{"compound": "HfO2 (hafnium oxide)", "space_group": "Pca21, No. 29", "system": "complex formed by a Zr-on-Hf substitution and a Zr-on-Hf substitution, charge -1, spin 1/2, about C1 symmetry, nucleus: Zr with 7 O at 2.08 to 2.27 Å, part of the defect and with the most spin", "method": "DD-PBE0 on HSE06 geometries", "remark": "the electron may be partly the host's own", "N↑ − N↓ in the atom's Voronoi cell [electrons]": 0.305}